Calculated properties

| Crystal | Space group | Case | Method | DOS within ~0.4 eV of E_F [states/eV per atom] |
|---|---|---|---|---|
| pyrochlore Lu2Ir2O7 | - | - | HSE06 hybrid DFT | 0.356 |
| Ca2 Ge3 Ir4 Zn1 | C222 | silicon substitutional on germanium (5-fold site), 1 out of 9 | BEEF-vdW | 0.372 |